The point defect Fe$_{Hf}$ in monoclinic HfO$_{2}$ was studied in DD-RSH-CAM (remark: this charge state isn't settled), where its shortest Fe–O bond length, q = +4 equals 1.88 angstrom, its off-center displacement of Fe (charge state +4) equals 0.44 angstrom, its shortest Fe–O bond length, q = +2 equals 1.88 angstrom, its off-center displacement of Fe (charge state +2) equals 0.42 angstrom, its shortest Fe–O bond length, q = 0 equals 1.99 angstrom and its off-center displacement of Fe (charge state 0) equals 0.13 angstrom.